Q: What does LAK + Boltzmann transport with a constant mean free path give for ZrW2 (Fd-3m) (r2SCAN structure) (remark: not checked against measurements)?
A: The orbital magnetoresistance with the field perpendicular to the current (three-axis average, field × mean free path = 100 T nm) is 0.77 %, the orbital magnetoresistance with the field perpendicular to the current (three-axis average, field × mean free path = 1000 T nm) is 25 %, the longitudinal orbital magnetoresistance Δρ/ρ at Bℓ = 100 T nm, averaged over three axes is 0.13 % and the longitudinal orbital magnetoresistance Δρ/ρ at Bℓ = 1000 T nm, averaged over three axes is 4.9 %.

Q: What does r2SCAN + Boltzmann transport with a constant mean free path give for cubic Laves phase ScNi₂ (DFT-r2SCAN optimised crystal structure) (remark: not checked against measurements)?
A: The orbital magnetoresistance with the field perpendicular to the current (three-axis average, field × mean free path = 100 T nm) is 1.6 %, the orbital magnetoresistance with the field perpendicular to the current (three-axis average, field × mean free path = 1000 T nm) is 58 %, the longitudinal orbital magnetoresistance Δρ/ρ at Bℓ = 100 T nm, averaged over three axes is 0.96 % and the longitudinal orbital magnetoresistance Δρ/ρ at Bℓ = 1000 T nm, averaged over three axes is 21 %.

Q: What does r2SCAN + Boltzmann transport with a constant mean free path give for LaOs₄B₄ (P4₂/n) (DFT-r2SCAN optimised crystal structure) (remark: not checked against measurements)?
A: The orbital magnetoresistance with the field perpendicular to the current (three-axis average, field × mean free path = 100 T nm) is 2.7 %, the orbital magnetoresistance with the field perpendicular to the current (three-axis average, field × mean free path = 1000 T nm) is 59 %, the longitudinal orbital magnetoresistance Δρ/ρ at Bℓ = 100 T nm, averaged over three axes is 1.2 % and the longitudinal orbital magnetoresistance Δρ/ρ at Bℓ = 1000 T nm, averaged over three axes is 23 %.

Q: What does r2SCAN + Boltzmann transport with a constant mean free path give for ScPtGa (Pnma) (after r2SCAN structural relaxation, unit cell with b < a < c) (remark: not checked against measurements)?
A: The orbital magnetoresistance with the field perpendicular to the current (three-axis average, field × mean free path = 100 T nm) is 2.2 %, the orbital magnetoresistance with the field perpendicular to the current (three-axis average, field × mean free path = 1000 T nm) is 50 %, the longitudinal orbital magnetoresistance Δρ/ρ at Bℓ = 100 T nm, averaged over three axes is 0.95 % and the longitudinal orbital magnetoresistance Δρ/ρ at Bℓ = 1000 T nm, averaged over three axes is 16 %.

Q: What does HSE06 + Boltzmann transport with a constant mean free path give for TiRuGe (Ima2) (relaxed using the r2SCAN functional, c the shortest axis and b the longest) (remark: not checked against measurements)?
A: The orbital magnetoresistance with the field perpendicular to the current (three-axis average, field × mean free path = 100 T nm) is 1.5 %, the orbital magnetoresistance with the field perpendicular to the current (three-axis average, field × mean free path = 1000 T nm) is 44 %, the longitudinal orbital magnetoresistance Δρ/ρ at Bℓ = 100 T nm, averaged over three axes is 0.50 % and the longitudinal orbital magnetoresistance Δρ/ρ at Bℓ = 1000 T nm, averaged over three axes is 8.2 %.

Task: estimate the r2SCAN with spin–orbit coupling + Boltzmann transport with a constant mean free path result for Ta₃B₄ (Immm) (r²SCAN geometry, a < b < c setting) (remark: not checked against measurements).
Answer: orbital magnetoresistance with the field perpendicular to the current (three-axis average, field × mean free path = 100 T nm) 1.4 %, orbital magnetoresistance with the field perpendicular to the current (three-axis average, field × mean free path = 1000 T nm) 39 %, longitudinal orbital magnetoresistance Δρ/ρ at Bℓ = 100 T nm, averaged over three axes 0.70 % and longitudinal orbital magnetoresistance Δρ/ρ at Bℓ = 1000 T nm, averaged over three axes 16 %

Task: estimate the HSE06 + Boltzmann transport with a constant mean free path result for Rh₃Te₂ (Cmcm) (r2SCAN-relaxed structure, a < c < b) (remark: not checked against measurements).
Answer: orbital magnetoresistance with the field perpendicular to the current (three-axis average, field × mean free path = 100 T nm) 3.0 %, orbital magnetoresistance with the field perpendicular to the current (three-axis average, field × mean free path = 1000 T nm) 51 %, longitudinal orbital magnetoresistance Δρ/ρ at Bℓ = 100 T nm, averaged over three axes 1.8 % and longitudinal orbital magnetoresistance Δρ/ρ at Bℓ = 1000 T nm, averaged over three axes 25 %

Q: What does HSE06 + Boltzmann transport with a constant mean free path give for RbCu₄Se₃ (P4/mmm) (DFT-r2SCAN optimised crystal structure) (remark: not checked against measurements)?
A: The orbital magnetoresistance with the field perpendicular to the current (three-axis average, field × mean free path = 100 T nm) is 0.59 %, the orbital magnetoresistance with the field perpendicular to the current (three-axis average, field × mean free path = 1000 T nm) is 28 %, the longitudinal orbital magnetoresistance Δρ/ρ at Bℓ = 100 T nm, averaged over three axes is 0.15 % and the longitudinal orbital magnetoresistance Δρ/ρ at Bℓ = 1000 T nm, averaged over three axes is 2.0 %.

Task: estimate the PBEsol + Boltzmann transport with a constant mean free path result for Y2Ni2Ga (Immm) (r2SCAN structure, axes a < b < c) (remark: not checked against measurements).
Answer: orbital magnetoresistance with the field perpendicular to the current (three-axis average, field × mean free path = 100 T nm) 1.5 %, orbital magnetoresistance with the field perpendicular to the current (three-axis average, field × mean free path = 1000 T nm) 37 %, longitudinal orbital magnetoresistance Δρ/ρ at Bℓ = 100 T nm, averaged over three axes 0.89 % and longitudinal orbital magnetoresistance Δρ/ρ at Bℓ = 1000 T nm, averaged over three axes 20 %

Q: What does PBEsol + Boltzmann transport with a constant mean free path give for SrAu₂Sn₂ (P4/nmm) (DFT-r2SCAN optimised crystal structure) (remark: not checked against measurements)?
A: The orbital magnetoresistance with the field perpendicular to the current (three-axis average, field × mean free path = 100 T nm) is 3.3 %, the orbital magnetoresistance with the field perpendicular to the current (three-axis average, field × mean free path = 1000 T nm) is 69 %, the longitudinal orbital magnetoresistance Δρ/ρ at Bℓ = 100 T nm, averaged over three axes is 1.4 % and the longitudinal orbital magnetoresistance Δρ/ρ at Bℓ = 1000 T nm, averaged over three axes is 19 %.

Task: estimate the LAK + Boltzmann transport with a constant mean free path result for SrNi₄Sn₂ (I4/mcm) (DFT-r2SCAN optimised crystal structure) (remark: not checked against measurements).
Answer: orbital magnetoresistance with the field perpendicular to the current (three-axis average, field × mean free path = 100 T nm) 3.4 %, orbital magnetoresistance with the field perpendicular to the current (three-axis average, field × mean free path = 1000 T nm) 56 %, longitudinal orbital magnetoresistance Δρ/ρ at Bℓ = 100 T nm, averaged over three axes 1.7 % and longitudinal orbital magnetoresistance Δρ/ρ at Bℓ = 1000 T nm, averaged over three axes 26 %

Task: estimate the PBEsol + Boltzmann transport with a constant mean free path result for Y₂Ni₂Sn (Immm) (r²SCAN geometry, a < b < c setting) (remark: not checked against measurements).
Answer: orbital magnetoresistance with the field perpendicular to the current (three-axis average, field × mean free path = 100 T nm) 1.6 %, orbital magnetoresistance with the field perpendicular to the current (three-axis average, field × mean free path = 1000 T nm) 48 %, longitudinal orbital magnetoresistance Δρ/ρ at Bℓ = 100 T nm, averaged over three axes 0.65 % and longitudinal orbital magnetoresistance Δρ/ρ at Bℓ = 1000 T nm, averaged over three axes 15 %

Q: What does r2SCAN with spin–orbit coupling + Boltzmann transport with a constant mean free path give for LaRh₂Si₂ (I4/mmm) (DFT-r2SCAN optimised crystal structure) (remark: not checked against measurements)?
A: The orbital magnetoresistance with the field perpendicular to the current (three-axis average, field × mean free path = 100 T nm) is 0.78 %, the orbital magnetoresistance with the field perpendicular to the current (three-axis average, field × mean free path = 1000 T nm) is 26 %, the longitudinal orbital magnetoresistance Δρ/ρ at Bℓ = 100 T nm, averaged over three axes is 0.29 % and the longitudinal orbital magnetoresistance Δρ/ρ at Bℓ = 1000 T nm, averaged over three axes is 11 %.

Q: What does HSE06 + Boltzmann transport with a constant mean free path give for SrAu₂Ga₂ (P4/nmm) (DFT-r2SCAN optimised crystal structure) (remark: not checked against measurements)?
A: The orbital magnetoresistance with the field perpendicular to the current (three-axis average, field × mean free path = 100 T nm) is 2.7 %, the orbital magnetoresistance with the field perpendicular to the current (three-axis average, field × mean free path = 1000 T nm) is 75 %, the longitudinal orbital magnetoresistance Δρ/ρ at Bℓ = 100 T nm, averaged over three axes is 1.2 % and the longitudinal orbital magnetoresistance Δρ/ρ at Bℓ = 1000 T nm, averaged over three axes is 16 %.

Task: estimate the HSE06 + Boltzmann transport with a constant mean free path result for Zr₅Sb₃Se (P6₃/mcm) (DFT-r2SCAN optimised crystal structure) (remark: not checked against measurements).
Answer: orbital magnetoresistance with the field perpendicular to the current (three-axis average, field × mean free path = 100 T nm) 5.1 %, orbital magnetoresistance with the field perpendicular to the current (three-axis average, field × mean free path = 1000 T nm) 94 %, longitudinal orbital magnetoresistance Δρ/ρ at Bℓ = 100 T nm, averaged over three axes 2.9 % and longitudinal orbital magnetoresistance Δρ/ρ at Bℓ = 1000 T nm, averaged over three axes 38 %

Q: What does HSE06 + Boltzmann transport with a constant mean free path give for LaPd₂Al₂ (P4/nmm) (DFT-r2SCAN optimised crystal structure) (remark: not checked against measurements)?
A: The orbital magnetoresistance with the field perpendicular to the current (three-axis average, field × mean free path = 100 T nm) is 2.8 %, the orbital magnetoresistance with the field perpendicular to the current (three-axis average, field × mean free path = 1000 T nm) is 71 %, the longitudinal orbital magnetoresistance Δρ/ρ at Bℓ = 100 T nm, averaged over three axes is 1.4 % and the longitudinal orbital magnetoresistance Δρ/ρ at Bℓ = 1000 T nm, averaged over three axes is 25 %.

Q: What does HSE06 + Boltzmann transport with a constant mean free path give for SrPtSn (Pnma) (after r2SCAN structural relaxation, unit cell with b < a < c) (remark: not checked against measurements)?
A: The orbital magnetoresistance with the field perpendicular to the current (three-axis average, field × mean free path = 100 T nm) is 2.1 %, the orbital magnetoresistance with the field perpendicular to the current (three-axis average, field × mean free path = 1000 T nm) is 49 %, the longitudinal orbital magnetoresistance Δρ/ρ at Bℓ = 100 T nm, averaged over three axes is 0.90 % and the longitudinal orbital magnetoresistance Δρ/ρ at Bℓ = 1000 T nm, averaged over three axes is 18 %.

Task: estimate the HSE06 + Boltzmann transport with a constant mean free path result for Lu₂Mo₂C₃ (C2/m) (r²SCAN geometry, b < c < a setting) (remark: not checked against measurements).
Answer: orbital magnetoresistance with the field perpendicular to the current (three-axis average, field × mean free path = 100 T nm) 1.7 %, orbital magnetoresistance with the field perpendicular to the current (three-axis average, field × mean free path = 1000 T nm) 57 %, longitudinal orbital magnetoresistance Δρ/ρ at Bℓ = 100 T nm, averaged over three axes 0.78 % and longitudinal orbital magnetoresistance Δρ/ρ at Bℓ = 1000 T nm, averaged over three axes 26 %

Q: What does r2SCAN with spin–orbit coupling + Boltzmann transport with a constant mean free path give for NaGe₆As₆ (C2/m) (r²SCAN geometry, b < c < a setting) (remark: not checked against measurements)?
A: The orbital magnetoresistance with the field perpendicular to the current (three-axis average, field × mean free path = 100 T nm) is 2.0 %, the orbital magnetoresistance with the field perpendicular to the current (three-axis average, field × mean free path = 1000 T nm) is 60 %, the longitudinal orbital magnetoresistance Δρ/ρ at Bℓ = 100 T nm, averaged over three axes is 0.96 % and the longitudinal orbital magnetoresistance Δρ/ρ at Bℓ = 1000 T nm, averaged over three axes is 22 %.

Task: estimate the PBEsol + Boltzmann transport with a constant mean free path result for LiMg2Ga (Fm-3m) (r2SCAN structure) (remark: not checked against measurements).
Answer: orbital magnetoresistance with the field perpendicular to the current (three-axis average, field × mean free path = 100 T nm) 2.5 %, orbital magnetoresistance with the field perpendicular to the current (three-axis average, field × mean free path = 1000 T nm) 78 %, longitudinal orbital magnetoresistance Δρ/ρ at Bℓ = 100 T nm, averaged over three axes 1.4 % and longitudinal orbital magnetoresistance Δρ/ρ at Bℓ = 1000 T nm, averaged over three axes 29 %

Q: What does r2SCAN with spin–orbit coupling + Boltzmann transport with a constant mean free path give for Fe2P-type Pd₂Ge (DFT-r2SCAN optimised crystal structure) (remark: not checked against measurements)?
A: The orbital magnetoresistance with the field perpendicular to the current (three-axis average, field × mean free path = 100 T nm) is 2.3 %, the orbital magnetoresistance with the field perpendicular to the current (three-axis average, field × mean free path = 1000 T nm) is 54 %, the longitudinal orbital magnetoresistance Δρ/ρ at Bℓ = 100 T nm, averaged over three axes is 0.70 % and the longitudinal orbital magnetoresistance Δρ/ρ at Bℓ = 1000 T nm, averaged over three axes is 13 %.

Q: What does LAK + Boltzmann transport with a constant mean free path give for Lu3SnC (Pm-3m) (r2SCAN structure) (remark: not checked against measurements)?
A: The orbital magnetoresistance with the field perpendicular to the current (three-axis average, field × mean free path = 100 T nm) is 0.42 %, the orbital magnetoresistance with the field perpendicular to the current (three-axis average, field × mean free path = 1000 T nm) is 16 %, the longitudinal orbital magnetoresistance Δρ/ρ at Bℓ = 100 T nm, averaged over three axes is 0.067 % and the longitudinal orbital magnetoresistance Δρ/ρ at Bℓ = 1000 T nm, averaged over three axes is 2.2 %.

Q: What does r2SCAN with spin–orbit coupling + Boltzmann transport with a constant mean free path give for Ni₂Ga₃ (P3̄m1) (DFT-r2SCAN optimised crystal structure) (remark: not checked against measurements)?
A: The orbital magnetoresistance with the field perpendicular to the current (three-axis average, field × mean free path = 100 T nm) is 0.76 %, the orbital magnetoresistance with the field perpendicular to the current (three-axis average, field × mean free path = 1000 T nm) is 24 %, the longitudinal orbital magnetoresistance Δρ/ρ at Bℓ = 100 T nm, averaged over three axes is 0.35 % and the longitudinal orbital magnetoresistance Δρ/ρ at Bℓ = 1000 T nm, averaged over three axes is 7.4 %.

Q: What does LAK + Boltzmann transport with a constant mean free path give for Ba₃Ir₄Ge₁₆ (I4/mmm) (DFT-r2SCAN optimised crystal structure) (remark: not checked against measurements)?
A: The orbital magnetoresistance with the field perpendicular to the current (three-axis average, field × mean free path = 100 T nm) is 7.7 %, the orbital magnetoresistance with the field perpendicular to the current (three-axis average, field × mean free path = 1000 T nm) is 160 %, the longitudinal orbital magnetoresistance Δρ/ρ at Bℓ = 100 T nm, averaged over three axes is 3.5 % and the longitudinal orbital magnetoresistance Δρ/ρ at Bℓ = 1000 T nm, averaged over three axes is 34 %.

Task: estimate the PBEsol + Boltzmann transport with a constant mean free path result for Lu₅Sn₃ (P6₃/mcm) (DFT-r2SCAN optimised crystal structure) (remark: not checked against measurements).
Answer: orbital magnetoresistance with the field perpendicular to the current (three-axis average, field × mean free path = 100 T nm) 3.3 %, orbital magnetoresistance with the field perpendicular to the current (three-axis average, field × mean free path = 1000 T nm) 59 %, longitudinal orbital magnetoresistance Δρ/ρ at Bℓ = 100 T nm, averaged over three axes 1.5 % and longitudinal orbital magnetoresistance Δρ/ρ at Bℓ = 1000 T nm, averaged over three axes 21 %

Q: What does LAK + Boltzmann transport with a constant mean free path give for B31 RhGe (after r2SCAN structural relaxation, unit cell with b < a < c) (remark: not checked against measurements)?
A: The orbital magnetoresistance with the field perpendicular to the current (three-axis average, field × mean free path = 100 T nm) is 1.2 %, the orbital magnetoresistance with the field perpendicular to the current (three-axis average, field × mean free path = 1000 T nm) is 37 %, the longitudinal orbital magnetoresistance Δρ/ρ at Bℓ = 100 T nm, averaged over three axes is 0.84 % and the longitudinal orbital magnetoresistance Δρ/ρ at Bℓ = 1000 T nm, averaged over three axes is 29 %.

Task: estimate the r2SCAN + Boltzmann transport with a constant mean free path result for perovskite Ti₃AlC (DFT-r2SCAN optimised crystal structure) (remark: not checked against measurements; the lattice has imaginary phonons at 295 K in one or more functionals).
Answer: orbital magnetoresistance with the field perpendicular to the current (three-axis average, field × mean free path = 100 T nm) 0.22 %, orbital magnetoresistance with the field perpendicular to the current (three-axis average, field × mean free path = 1000 T nm) 15 %, longitudinal orbital magnetoresistance Δρ/ρ at Bℓ = 100 T nm, averaged over three axes 0.026 % and longitudinal orbital magnetoresistance Δρ/ρ at Bℓ = 1000 T nm, averaged over three axes 1.0 %

Task: estimate the r2SCAN + Boltzmann transport with a constant mean free path result for LuNi4Sn (F-43m) (r2SCAN structure) (remark: not checked against measurements).
Answer: orbital magnetoresistance with the field perpendicular to the current (three-axis average, field × mean free path = 100 T nm) 2.3 %, orbital magnetoresistance with the field perpendicular to the current (three-axis average, field × mean free path = 1000 T nm) 44 %, longitudinal orbital magnetoresistance Δρ/ρ at Bℓ = 100 T nm, averaged over three axes 1.2 % and longitudinal orbital magnetoresistance Δρ/ρ at Bℓ = 1000 T nm, averaged over three axes 19 %

Q: What does PBEsol + Boltzmann transport with a constant mean free path give for LuRhSn (P6̄2m) (DFT-r2SCAN optimised crystal structure) (remark: not checked against measurements)?
A: The orbital magnetoresistance with the field perpendicular to the current (three-axis average, field × mean free path = 100 T nm) is 1.3 %, the orbital magnetoresistance with the field perpendicular to the current (three-axis average, field × mean free path = 1000 T nm) is 30 %, the longitudinal orbital magnetoresistance Δρ/ρ at Bℓ = 100 T nm, averaged over three axes is 0.52 % and the longitudinal orbital magnetoresistance Δρ/ρ at Bℓ = 1000 T nm, averaged over three axes is 10 %.

Q: What does r2SCAN with spin–orbit coupling + Boltzmann transport with a constant mean free path give for ZrCoP (Pnma) (after r2SCAN structural relaxation, unit cell with b < a < c) (remark: not checked against measurements)?
A: The orbital magnetoresistance with the field perpendicular to the current (three-axis average, field × mean free path = 100 T nm) is 4.1 %, the orbital magnetoresistance with the field perpendicular to the current (three-axis average, field × mean free path = 1000 T nm) is 140 %, the longitudinal orbital magnetoresistance Δρ/ρ at Bℓ = 100 T nm, averaged over three axes is 0.64 % and the longitudinal orbital magnetoresistance Δρ/ρ at Bℓ = 1000 T nm, averaged over three axes is 9.6 %.

Task: estimate the LAK + Boltzmann transport with a constant mean free path result for Pt₂Al (Pnma) (after r2SCAN structural relaxation, unit cell with b < a < c) (remark: not checked against measurements).
Answer: orbital magnetoresistance with the field perpendicular to the current (three-axis average, field × mean free path = 100 T nm) 1.4 %, orbital magnetoresistance with the field perpendicular to the current (three-axis average, field × mean free path = 1000 T nm) 45 %, longitudinal orbital magnetoresistance Δρ/ρ at Bℓ = 100 T nm, averaged over three axes 0.86 % and longitudinal orbital magnetoresistance Δρ/ρ at Bℓ = 1000 T nm, averaged over three axes 22 %

Task: estimate the r2SCAN with spin–orbit coupling + Boltzmann transport with a constant mean free path result for LaAuGe (P6₃mc) (DFT-r2SCAN optimised crystal structure) (remark: not checked against measurements).
Answer: orbital magnetoresistance with the field perpendicular to the current (three-axis average, field × mean free path = 100 T nm) 1.2 %, orbital magnetoresistance with the field perpendicular to the current (three-axis average, field × mean free path = 1000 T nm) 79 %, longitudinal orbital magnetoresistance Δρ/ρ at Bℓ = 100 T nm, averaged over three axes 0.049 % and longitudinal orbital magnetoresistance Δρ/ρ at Bℓ = 1000 T nm, averaged over three axes 0.82 %